DFT (r2SCAN) gives the 19 non-hydroxyl O atoms (those within 4 Å of the defect) at an O vacancy holding two H (charge +2; as one H on metal and a hydroxyl; the missing O was bonded to 1 In and 3 Zn; nearest metals Zn at 1.9 Å, Zn at 2.2 Å, In at 2.3 Å, Zn at 2.8 Å and Zn at 3.1 Å) in In-Zn-O in the amorphous phase (In:Zn at. ratio 1:5) (remark: not checked against measurements; a learned potential made the glass; without the cell's charged background, about 0.2 eV higher per unit of positive charge) a mean initial-state O 1s binding-energy shift (relative to the same atoms without the defect) of 0.12 eV. DFT (r2SCAN) predicts that an intact O2 molecule in the interstitial space of amorphous In–Ga–Zn oxide (In/Ga/Zn = 1/2/1) (remark: a learned potential made the glass; not checked against measurements, and a related check on crystals missed) has a standard deviation over sites beside voids of the transition level (0/-2) of 0.18 eV, a standard deviation over sites beside voids of the transition level (0/-1) of 0.25 eV and a standard deviation over sites beside voids of the transition level (-1/-2) of 0.27 eV. transition-state theory on rev-vdW-DF2//r2SCAN+rVV10 predicts that the reaction BH3(g) → BH2* + H* (dissociative adsorption) at the two atoms of one dimer (bare Ge and bare Ge) on clean Ge(001)-2×1 with +1.5% in-plane biaxial strain (2.64 nm² slab cell) (remark: r2SCAN+rVV10 missed its lab check on barriers) has a log10 of the rate constant of crossing the barrier in s⁻¹ (from the adsorbed state, 300 °C) of 11.6, a log10 of the rate constant of crossing the barrier in s⁻¹ (from the adsorbed state, 400 °C) of 11.9 and a log10 of the rate constant of crossing the barrier in s⁻¹ (from the adsorbed state, 500 °C) of 12.0. rev-vdW-DF2//r2SCAN+rVV10 predicts that initially unpassivated copper (100) surface with hydrogen adsorbed to an areal density of 23.7 atoms/nm² (lateral cell area of 1.01 nm²) (remark: a rebuilt layer, which a real surface needn't reach; r2SCAN+rVV10 missed its lab check on level shifts) has a work function of 5.09 eV and a change in work function from the unmodified surface of 0.33 eV. hybrid DFT (HSE06) gives interstitial Fe in diamond cubic Si (Fd-3m) (in its lowest form at each charge) a relaxation volume (charge +1, Fermi level at the valence band top) of 5.6 Å³, a relaxation volume (charge +1, Fermi level at the conduction band bottom) of 2.7 Å³, a slope of the formation energy with tensile biaxial strain in the (001) plane (charge +1, Fermi level at the valence band top) of -43 meV/%, a slope of the formation energy with tensile strain under uniaxial stress along [110] (charge +1, Fermi level at the valence band top, minimum over orientations) of -24 meV/% and a slope of the formation energy with tensile strain under uniaxial stress along [110] (charge +1, Fermi level at the valence band top, maximum over orientations) of -16 meV/%. r2SCAN+rVV10 gives a surface Ru atom (bonded to 9 Ru, and to N of the adsorbate; 0.1 Å above the adsorbate-free surface's top heavy atom; one of 2 alike) beside intact adsorbed N2O on bare Ru(0001) (coverage 0.99 per nm²) (remark: at best metastable, as a reacted form is lower) a shortest bond length Ru-Ru of 2.63 Å, a longest bond length Ru-Ru of 2.81 Å and a bond length Ru-N (to the adsorbate) of 2.09 Å. r2SCAN+rVV10 on rescaled rev-vdW-DF2 geometries predicts that diffusion of subsurface N toward the Al-terminated RuAl(100) surface (1.4 N/nm², most stable site at 2.15–4.3 Å depth → most stable site at depth ≤ 2.15 Å) (remark: not checked against measurements) has an overall barrier (without zero-point energy) of 2.84 eV. harmonic transition-state theory on optB88-vdW//rev-vdW-DF2 predicts that the elementary step Rh(CO)4* + * → Rh(CO)3* + CO* on Rh(111) (remark: the same calculation in rev-vdW-DF2 missed its lab check on barriers; no saddle, as the path falls straight to the products) has a log10 of the backward rate constant in s⁻¹ (300 °C, per site at unit coverages) of 8.5. optB88-vdW//rev-vdW-DF2 gives the reaction Zn(C2H5)2F* + MoF5* → Mo(C2H5)F5* + Zn(C2H5)F* on Mo(110) (remark: the same calculation in rev-vdW-DF2 missed its lab check; a bond is so stretched that an adsorbate may be little more than its pieces; the barrier may be far too high, as the path may not begin at the reactant's lowest pose; only an estimate, as no saddle converged; a reactant or product has no intact minimum) an activation barrier from the separately adsorbed reactants of 0.87 eV. HSE06 on r2SCAN geometries predicts that an H atom (no metal; nearest O at 2.22 and 2.25 Å; H at 0.771 Å) at an O vacancy holding two H (charge +1; as H2; the missing O was bonded to 3 Ga; nearest metals Ga at 1.9 Å, Ga at 2.4 Å, Ga at 2.8 Å, Ga at 3.0 Å and Ga at 3.2 Å) in amorphous In-Ga-Zn oxide (In:Ga:Zn = 1:4:1) (remark: not checked against measurements; a learned potential made the glass; this form is never the stable one in HSE06) has an isotropic ¹H hyperfine coupling of 257 MHz, a principal ¹H hyperfine value (smallest in size) of 255 MHz, a principal ¹H hyperfine value (middle in size) of 257 MHz and a principal ¹H hyperfine value (largest in size) of 260 MHz. DFT (PBEsol) gives a lone Ir atom adsorbed on Ti(0001) with both in-plane lattice constants expanded by 1.5% (remark: not checked against measurements) a hopping diffusion barrier in the easiest direction of 0.326 eV. PBE0-D3(BJ)//ωB97X-D3(BJ) predicts that the gas-phase electron-impact dissociative ionization e + SiHBr2 → SiBr2⁺ + H + 2e (remark: not checked against measurements) has a thermochemical threshold energy at 0 K of 11.18 eV. optB88-vdW//r2SCAN+rVV10 predicts that the reaction Ru(EtCp)2 → Ru(EtCp)* + EtCp* (Ru(EtCp)2 = bis(ethylcyclopentadienyl)ruthenium) on clean, unfunctionalized surface of amorphous Al2O3 (lateral cell area: 1.11 nm²) (remark: not checked against measurements; one patch of a glass that a learned potential made) has a reaction energy (from the separated reactants to the adsorbed products) of -0.10 eV. ωB97M-V//ωB97X-D3(BJ) gives the gas-phase dissociation ZnH(OEt) → ZnH + OEt (remark: not checked against measurements; a structure keeps a stray imaginary mode) a bond dissociation energy at 0 K of 3.65 eV. HISS + transition-state theory with r2SCAN prefactors predicts that interstitial H in amorphous InGaZnO4 of low density (5.24 g/cm³) (168-atom sample no. 2) (remark: a learned potential made the glass; the activation energy is too high, to judge by measurements) has an activation energy of the defect's diffusivity (charge +1, 100 to 400 °C) of 1.07 eV and a log10 of the diffusivity's Arrhenius prefactor in cm²/s (charge +1, 100 to 400 °C) of -2.5. ωB97M-V//ωB97X-D3(BJ) gives gaseous SiF2Cl (name: chlorodifluorosilyl radical) a Si 3s share of the orbital emptied by vertical ionization of 34 %, a Si 3p share of the orbital emptied by vertical ionization of 29 %, a Cl 3p share of the orbital emptied by vertical ionization of 17 %, a F 2p share of the orbital emptied by vertical ionization of 14 %, a share of the orbital emptied by vertical ionization that lies outside the free atoms' occupied shells of 6 % and a root-mean-square radius of the orbital emptied by vertical ionization of 1.6 Å. PBEsol + Boltzmann transport with a constant mean free path predicts that C49 HfGe2 (r²SCAN geometry, c < a < b setting) (remark: the same calculation in r2SCAN missed its lab check; so anisotropic that a polycrystal's value can lie far from the mean) has an apparent carrier density from the size of the mean Hall coefficient at 295 K of 0.354 ×10²² cm⁻³ and a Hall mobility at 295 K per nm of mean free path of 8.16 cm²/(V s). ωB97X-D3(BJ) gives gaseous Mo(allyl)(CO) (name: (allyl)(carbonyl)molybdenum) (remark: a ground state's spin is unsure) a zero-point energy of 2.132 eV. CCSD(T)//ωB97X-D3(BJ) gives the gas-phase ligand-exchange reaction SiF4 + Al(CH3)3 → SiF3CH3 + Al(CH3)2F (remark: not checked against measurements) a reaction enthalpy at 298 K of -67.8 kJ/mol. ωB97X-D3(BJ) gives gaseous Cu(vtms) (name: (vinyltrimethylsilane)copper) a shortest Cu-C distance (center to ligand) of 2.371 Å and a longest Cu-C distance (center to ligand) of 2.384 Å. LAK + Boltzmann transport with a constant relaxation time predicts that La3Pt4Zn4 (#71) (r2SCAN-relaxed structure, a < b < c) (remark: the same calculation in r2SCAN missed its lab check on Hall coefficients for a constant mean free path; the mean Hall coefficient's sign depends on the scattering that is assumed; so anisotropic that a polycrystal's value can lie far from the mean) has an ordinary weak-field Hall coefficient at 295 K (negative if electron-like) (field along a) of 5.88 ×10⁻¹⁰ m³/C, an ordinary weak-field Hall coefficient at 295 K (negative if electron-like) (field along b) of -0.967 ×10⁻¹⁰ m³/C, an ordinary weak-field Hall coefficient at 295 K (negative if electron-like) (field along c) of -0.404 ×10⁻¹⁰ m³/C and an ordinary weak-field Hall coefficient at 295 K (negative if electron-like) (averaged over directions) of 1.50 ×10⁻¹⁰ m³/C. transition-state theory on ωB97M-V//r2SCAN+rVV10 predicts that the reaction O-[C4H12NSi]* + Hf(NMe2)4 → O-Hf(NMe2)3* + [C4H12NSi]NMe2* (Hf(NMe2)4 = tetrakis(dimethylamido)hafnium) at a full inhibitor layer of bis(dimethylamino)dimethylsilane (bound by SiMe2(NMe2)2 + H* → SiC4H12N* + C2H7N; 2.3 per nm²), less one molecule per cell, on hydroxylated monoclinic ZrO2(-111), with 4.5 bridging OH per nm² (1.33 nm² cell, gas at 10 Pa) (remark: not checked against measurements; an unconfirmed saddle; the product can fall back, so it assumes a further step that takes 1 s; with estimated vibrations) has a log10 of the net rate per site in s⁻¹, ignoring competing reactions (150 °C) of -34.1, a log10 of the net rate per site in s⁻¹, ignoring competing reactions (250 °C) of -25.3 and a log10 of the net rate per site in s⁻¹, ignoring competing reactions (350 °C) of -23.5. r2SCAN+rVV10 gives MoCl5 adsorbed on bare InP(110) (coverage 0.68 per nm², intact) (remark: this method missed its lab check; partly dissociated, with a bond stretched by over 18%) an adsorption energy (negative if bound) of -2.43 eV. ωB97M-V/SMD//B3LYP-D4 with no outer waters gives the [Mg(C2H3O2)(H2O)5]⁺ cation in water (octahedral, singlet, ligand bound by 1 carboxyl O; ligand, in any protonation state: acetate) a HOMO energy of -10.234 eV, a LUMO energy (may be a diffuse state) of 0.463 eV, a continuum solvation energy of -345.3 kJ/mol and a dipole moment (about the center of mass) of 14.81 D. PBE0-D3(BJ) predicts that the gas-phase reaction Ga(OEt)3 → Ga(OH)(OEt)2 + C2H4 (remark: not checked against measurements) has a reaction enthalpy at 298 K of 64.8 kJ/mol and a reaction entropy at 298 K and 1 bar of 171 J/(mol K). r2SCAN ΔSCF on r2SCAN+rVV10 geometries predicts that a Si atom (in C3H7ClSi; bonded to C and Cl, and to O of the surface) of the adsorbed product of the step O-Si(nPr)Cl2* + H → O-Si(nPr)Cl* + HCl (earlier: Si(nPr)Cl3 binds at O-H and loses Cl as HCl) on SiO2(101) (α-cristobalite, single SiOH: 4.9 nm⁻²) (areal coverage of 0.61 per square nanometer) (remark: its lab check passed, but had no case like this; the product may have lower forms) has a core-level Si 2p3/2 binding energy (from the vacuum level of the adsorbate-free surface, calibrated to one measured line) of 107.70 eV, a core-level Si 2p3/2 binding-energy shift (relative to the substrate's own line) of -0.95 eV, an initial-state part of the Si 2p3/2 shift (relative to the substrate's own line) of -0.51 eV and a final-state (screening) part of the Si 2p3/2 shift (relative to the substrate's own line) of -0.44 eV. a collision-limit estimate on ωB97M-V//PBE0-D3(BJ) gives the gas-phase reaction Co(CO)3(NO) → Co(CO)3 + NO (remark: not checked against measurements; the functionals disagree widely; spin-contaminated) a log10 of an upper bound on the high-pressure rate constant in s⁻¹ (200 °C) of 2.2, a log10 of an upper bound on the high-pressure rate constant in s⁻¹ (300 °C) of 5.1 and a log10 of an upper bound on the high-pressure rate constant in s⁻¹ (400 °C) of 7.2. ωB97X-D3(BJ) gives gaseous ScH2(NH2) (name: amidodihydridoscandium) a zero-point energy of 0.925 eV, a lowest harmonic wavenumber of 222 cm-1 and a highest harmonic wavenumber of 3625 cm-1. binary-encounter-Bethe (BEB) theory on Hartree-Fock orbitals with an ωB97M-V threshold predicts that gaseous SbH2Ph (name: dihydrido(phenyl)antimony) (remark: not checked against measurements) has a peak total electron-impact ionization cross section of 17.9 Å² and an electron energy at the peak of the ionization cross section of 67 eV. r2SCAN ΔSCF on r2SCAN+rVV10 geometries predicts that an N atom (in C11H24HfN3; bonded to H, 2 C and Hf) of reacted HfCp(NMe2)3 (turned into C11H24HfN3 (with H from the slab, on O)) on hydroxylated anatase TiO2(001) at a terminal OH coverage of 4.7 nm⁻² (areal coverage of 0.78 per square nanometer) (remark: not checked against measurements; the real surface's full reconstruction is left out; other products may be lower) has a core-level N 1s binding-energy shift (relative to N bonded to 2 C and Hf in gaseous HfCp(NMe2)3) of 2.11 eV, an initial-state part of the N 1s shift (relative to N bonded to 2 C and Hf in gaseous HfCp(NMe2)3) of 2.51 eV and a final-state (screening) part of the N 1s shift (relative to N bonded to 2 C and Hf in gaseous HfCp(NMe2)3) of -0.40 eV. LAK + Boltzmann transport with a constant relaxation time predicts that LaZnGa (P63/mmc) (r2SCAN structure) (remark: the same calculation in r2SCAN missed its lab check on Hall coefficients for a constant mean free path; the mean Hall coefficient's sign depends on the scattering that is assumed) has an ordinary weak-field Hall coefficient at 295 K (negative if electron-like) (field along a) of 2.14 ×10⁻¹⁰ m³/C, an ordinary weak-field Hall coefficient at 295 K (negative if electron-like) (field along c) of 10.2 ×10⁻¹⁰ m³/C and an ordinary weak-field Hall coefficient at 295 K (negative if electron-like) (averaged over directions) of 4.83 ×10⁻¹⁰ m³/C. r2SCAN+rVV10 predicts that yttrium- and cerium-doped HfO2 in the nonpolar Pbcn o-phase (6.25% and 3.12% of cation sites, respectively) with a compensating oxygen deficiency of 1.56% of the O sites (fully relaxed Hf29Y2CeO63 supercell, one special quasi-random structure) (remark: not checked against measurements) has an energy relative to the polar Pca21 phase of 93.8 meV per formula unit.